DFT results

formula, system, functional, remark, result
conversion of adsorbed C5H4Et and one O adatom into the adsorbates cyclo[C(CHCH3)CHCHCHCH] and OH on Ru(0001), -, r2SCAN+rVV10//rev-vdW-DF2, the same calculation in rev-vdW-DF2 missed its lab check, activation barrier from reactants adsorbed at infinite separation 1.39 eV
reaction of adsorbed NH3 with adsorbed Br to give adsorbed NH2 and adsorbed HBr on Mo(110) pre-covered with 6.2 Br atoms per nm², simulation cell of 1.12 nm² in the surface plane, rev-vdW-DF2, "this method missed its lab check on clean surfaces' barriers; the barrier may be too high, as the path starts above the reactants' lowest state", "activation barrier from reactants adsorbed at infinite separation 2.19 eV; E_a,rev (from separately adsorbed products) 0.58 eV"